compound; space group; method; mixing energy relative to SrZnO₂ and SrHgO₂ in the R-3m structure [meV per atom]
Sr2ZnHgO4; P2/m; SG4; 8.287